At the HSE06 hybrid DFT level, a chromium substitutional on titanium in anatase titanium dioxide (I41/amd, #141) (charge +2, spin 1, about Cs symmetry, nucleus: Ti with 6 O at 1.86 to 2.02 Å, 3.0 Å from the atom with the most spin, mean of 2 alike) (remark: hardly checked against measurements for such a metal; a lower, rearranged state exists; the ground state is unsure) shows a ⁴⁷Ti isotropic hyperfine coupling constant of -3.40 MHz and an A_dip(⁴⁷Ti) (A∥ = A_iso + 2A_dip) of -0.34 MHz.